First-principles data

1. gas-phase reaction WBr5 → WBr4 + Br: a collision-limit estimate on ωB97M-V//PBE0-D3(BJ) with Lindemann falloff (remark: not checked against measurements; spin-orbit coupling is treated only roughly) log10 of an upper bound on the rate constant in s⁻¹ at 300 °C, in 100 Pa of N2 0.2
2. the gas-phase reaction H2O → OH + H: a collision-limit estimate on ωB97M(2)//PBE0-D3(BJ) with Lindemann falloff (remark: not checked against measurements) log10 of an upper bound on the rate constant in s⁻¹ at 300 °C, in 100 Pa of N2 -36.3
3. gas-phase reaction C2H6 → C2H5 + H: a collision-limit estimate on PBE0-D3(BJ) with Lindemann falloff (remark: not checked against measurements) log10 of an upper bound on the rate constant in s⁻¹ at 300 °C, in 100 Pa of N2 -19.7
4. gas-phase reaction Ru(MeCp)2 → Ru(cyclo[C(CH2)CHCHCHCH])(MeCp) + H: a collision-limit estimate on CCSD(T)//PBE0-D3(BJ) with Lindemann falloff (remark: not checked against measurements) log10 of an upper bound on the rate constant in s⁻¹ at 300 °C, in 100 Pa of N2 -18.3